Simulation summary

| crystal | symmetry | theory | resistivity at 300 K of a square wire 8 nm wide [μΩ cm] |
|---|---|---|---|
| N2 Sc1 Zr1 | I4$_1$/amd | DFT-PBEsol | 19.8 |
| Zr2CBr2 | P-3m1 | DFT-PBEsol | 53.8 |